DFT results

Crystal & Space group & System & Method & Strain-induced change in total energy [meV atom⁻¹] & ⟨σ$_{∥}$⟩ (tension positive) [GPa] \\
\hline
Ga$_{4}$Al$_{3}$As$_{7}$ & Cm, no. 8 & (100) plane strained biaxially by +1.2% & GFN1-xTB (tight binding) & 2.379 & 1.327 \\